formula & method & log10 k$_{f}$(200 °C) in s⁻¹ & log10 k$_{f}$(300 °C) in s⁻¹ & log10 k$_{f}$(400 °C) in s⁻¹ & log10 of the backward rate constant in site⁻¹ s⁻¹ at 300 °C and unit coverages & log₁₀ of the surface reaction probability per collision from the gas phase at 300 °C \\
\hline
C$_{2}$H$_{4}$* → 2 CH$_{2}$* on Ru(0001) & harmonic transition-state theory on RPBE//rev-vdW-DF2 & 3.1 & 4.9 & 6.2 & 3.2 & -7.3 \\